Q: What does GGA-PBEsol give for the (110) surface of ThCoGa4 (Cmcm) (8.0 Å film)?
A: The density of states within about 0.2 eV of the Fermi level is 0.618 states/eV per atom.

Task: estimate the GGA-PBEsol result for the manganese iron nitride MnFe₃N (R3̄m).
Answer: volume 10.5 Å³/atom

Task: estimate the SevenNet-0+D3(BJ) (machine-learned potential) result for Mg2ZnO3 (Immm).
Answer: formation energy -2.39 eV/atom

Q: What does r²SCAN give for beta-Ag₂Te(010) surface (6.6 Å film) (remark: doubtful: it includes the strain energy of another functional's geometry)?
A: The surface energy is 0.26 J/m2.

Task: estimate the GGA-PBEsol result for the manganese iron cobalt phosphide Mn₂FeCo₃P₃ (Amm2).
Answer: formation energy -0.68 eV/atom

Task: estimate the PBE+D3(BJ) result for a P(Ni)× center in NiPS₃ (C2/m) (30-atom cell) (remark: doubtful: the moment doesn't fit the electron count, so bands are partly filled on this k-mesh).
Answer: net spin moment of the cell 1.304 μB and largest spin moment on one atom 1.053 μB

Task: estimate the MACE-MPA-0 (machine-learned potential) result for a nanosheet of Pb₃Bi₅SbTe₁₂ (remark: doubtful: the cell and its end members may not have kept one structure).
Answer: energy of mixing from PbBi2Te4 and PbSb2Te4 as such sheets -0.894 meV/atom

Task: estimate the rev-vdW-DF2 result for a nanosheet of PdSeO₃ (P2₁/m) (1 layer).
Answer: cleavage energy 0.40 J/m2

Task: estimate the PET-OMat-S (machine-learned potential) result for the (010) surface of ZrTiSi2 (Pmc21) (10.3 Å film).
Answer: surface energy 2.13 J/m2

Task: estimate the LDA result for a (010) thin film of PdIn₂ intermetallic (about 7 Å thick ({100} on the underlying tetragonal axes), with Sn for the outermost In) (remark: doubtful).
Answer: density of states within about 0.2 eV of the Fermi level 0.481 states/eV per atom

Q: What does LAK give for the (110) facet of TiCoBi intermetallic (F4̄3m) (4.2 Å film) (remark: doubtful: it includes the strain energy of another functional's geometry)?
A: The surface energy is 1.14 J/m2.

Q: What does r²SCAN give for a nanosheet of ordered PtSe₁.₇₅Te₀.₂₅ (remark: doubtful)?
A: The electron affinity is 4.92 eV.

Q: What does GGA-PBEsol give for a Zn(Ga) center (site 2 of 2) in ordered Ga₁.₅Al₀.₅NP (Cmm2) (16.7% Zn)?
A: The lattice constant a is 7.049 Å, the lattice constant b is 6.702 Å, the lattice constant c is 5.107 Å, the mean distance from the doped site to its 4 nearest neighbours is 2.197 Å and the change in volume per atom is -0.944 %.

Task: estimate the GGA-PBEsol result for the (110) facet of TiAl intermetallic (Pmmm) (7.1 Å film).
Answer: mean distance to the nearest neighbour 2.747 Å, distance between the film's outermost nuclei 4.784 Å and shortest distance between two atoms 2.714 Å

Task: estimate the GGA-PBE result for ε-Ti₂N(001) surface (P4₂/mnm) (6.0 Å film) (remark: doubtful: it includes the strain energy of another functional's geometry).
Answer: surface energy 2.68 J/m2

Q: What does revPBE give for zinc-blende Si₀.₅Ge₀.₅(110) surface (9.8 Å film, hydrogen-capped)?
A: The ionization potential is 4.47 eV.

Task: estimate the HSE06@PBE result for a nanosheet of GeO (P4/nmm) (1 layer).
Answer: computed band gap 3.33 eV

Q: What does GGA-PBEsol give for a P(S) center in a sheet of HfSSe (14.3% P)?
A: The work function is 5.55 eV.

Q: What does rev-vdW-DF2 give for the (001) facet of magnesium copper arsenide MgCuAs (P4/nmm) (18.7 Å film)?
A: The computed band gap is 0.00 eV.

Q: What does WC give for MgHgSi2O6 (R3)?
A: The computed band gap is 2.25 eV.

Q: What does GGA-PBEsol give for a neutral Pd-on-Co antisite in CoPd3 (Pm-3m) (32-atom cell, Co-rich) (remark: doubtful: it includes the strain energy of another functional's geometry)?
A: The formation energy is -0.72 eV.

Q: What does SevenNet-l3i5 (machine-learned potential) give for the yttrium gallium oxide YGaO₃ (R3c)?
A: The formation energy is -2.65 eV/atom.

Q: What does PET-OMat-S (machine-learned potential) give for chalcopyrite NaPN₂ (I4̄2d)?
A: The formation energy is -0.71 eV/atom.

Q: What does PBEsol+D3(BJ) give for ordered Ga₀.₅Al₀.₅As₀.₅Sb₀.₅(112̄0) surface (R3m) (8.4 Å film)?
A: The electron affinity is 4.14 eV.

Task: estimate the PBE+rVV10L result for rock-salt BaTe(110) surface (Fm3̄m) (12.3 Å film) (remark: doubtful: it includes the strain energy of another functional's geometry).
Answer: surface energy 0.62 J/m2

Q: What does SevenNet-l3i5 (machine-learned potential) give for a nanosheet of AlBN₂ (remark: doubtful: the cell and its end members may not have kept one structure)?
A: The energy of mixing from BN and AlN as such sheets is 232.0 meV/atom.

In experiments on PbBi2Te4 (R-3m), the formation enthalpy is -168.5 kJ/mol (298 K).
Task: estimate the GGA-PBE result for rucklidgeite (PbBi₂Te₄) (R3̄m) (remark: doubtful: it includes the strain energy of another functional's geometry).
Answer: formation energy -0.30 eV/atom

Task: estimate the LDA result for the tungsten carbide W₆C₅ (C2/m).
Answer: density of states within about 0.4 eV of the Fermi level 0.344 states/eV per atom

Q: What does GGA-PBE give for GeSi3C3Sn (P3m1)?
A: The density of states within about 0.2 eV of the Fermi level is 0.162 states/eV per atom.

Q: What does GGA-PBEsol give for L10 IrV(110) surface (11.5 Å film)?
A: The mean distance to the nearest neighbour is 2.598 Å, the distance between the film's outermost nuclei is 9.501 Å and the shortest distance between two atoms is 2.544 Å.

Task: estimate the r²SCAN result for a V(Ta)× center in a sheet of tantalum selenide TaSe₂ (36-atom cell).
Answer: work function 4.99 eV

Task: estimate the GGA-PBEsol result for As substituting for Te (site 1 of 2) in Cu4SeTe3 (P-6m2) (1 in 12).
Answer: lattice constant a 4.083 Å, lattice constant c 10.35 Å, mean distance from the doped site to its 6 nearest neighbours 2.593 Å and change in volume per atom -1.479 %